DFT results

Formula	System	Functional	TS distance between the two Si atoms that become bonded [angstrom]	d(H–Si) at the TS (bond formed) [angstrom]	TS bond length of the Si–H bond that is cleaved [angstrom]	Minimum possible magnitude of the imaginary frequency at the saddle point [cm-1]
Si(110) surface with its remaining dangling bonds terminated by H	reaction SiHCl3(g) → SiCl3* + H* (dissociative adsorption) at two bonded surface atoms (bare Si and bare Si), periodic surface cell, 1.25 nm²	r2SCAN+rVV10	3.12	1.69	1.61	149